Simulation summary

α-cristobalite SiO2(101) with 4.9 single silanols per nm², reaction O-SiH3* + H2O → O-SiH2(OH)* + H2 (co-reactant's ligand exchange; following O-H* + SiH3(NiPr2) → O-SiH3* + HNiPr2; the grafted Si is bonded to one O of the surface), 1.63 nm² cell by r2SCAN+rVV10 (remark: this method missed its lab check on barriers) -> activation energy from the adsorbed state 1.20 eV, transition-state energy relative to the separated reactants 0.49 eV, activation energy of the reverse reaction starting from the adsorbed products 1.92 eV